First-principles data

Si4Sn3Ge in P-43m by GGA-PBEsol → density of states within about 0.4 eV of the Fermi energy 0.038 states/eV per atom
AgCu4Sn in F-43m, cubic by r2SCAN meta-GGA → density of states within about 0.4 eV of the Fermi energy 0.357 states/eV per atom
Au4AgCu2Sn5 in P3m1, trigonal, neutral tin vacancy (site 2 of 5), 36 atoms per supercell by r2SCAN+D3(BJ) → density of states within about 0.4 eV of the Fermi energy 0.358 states/eV per atom
Sr2CaPt6PdB2 in P-1, triclinic, neutral platinum vacancy, 36 atoms per supercell by HSE06 hybrid DFT → density of states within about 0.4 eV of the Fermi energy 0.189 states/eV per atom
BaMg6Zn4 in P-6m2 by r2SCAN+D3(BJ) → density of states within about 0.4 eV of the Fermi energy 0.385 states/eV per atom
ordered Ta0.75Nb0.25W in Pmmm, orthorhombic by mTASK → density of states within about 0.4 eV of the Fermi energy 0.687 states/eV per atom
NbMo3C2N2 in P-6m2, hexagonal, neutral molybdenum vacancy (next to 3 C and 3 N), 32 atoms per supercell by HISS → density of states within about 0.4 eV of the Fermi energy 0.214 states/eV per atom
CaAg3Ga3 in P2_1/m, monoclinic by GGA-PBEsol → density of states within about 0.4 eV of the Fermi energy 0.370 states/eV per atom
Ni3SnSe4 in Amm2, orthorhombic by GGA-PBEsol (remark: doubtful: it relaxed to a cell whose proportions differ from the given one's by over 8%) → density of states within about 0.4 eV of the Fermi energy 0.813 states/eV per atom
TiAl2 in Cmmm, Ag substituting for Ti, 12.5% Ag by DFT-LDA → density of states within about 0.4 eV of the Fermi energy 0.478 states/eV per atom
MgY2In9 in P4/mmm, neutral Y vacancy, 24-atom cell by HSE12s → density of states within about 0.4 eV of the Fermi energy 0.409 states/eV per atom
Hf2TaSe3Te3 in P3m1, trigonal, neutral selenium vacancy (site 2 of 3), 36 atoms per supercell by r2SCAN+D3(BJ) → density of states within about 0.4 eV of the Fermi energy 0.433 states/eV per atom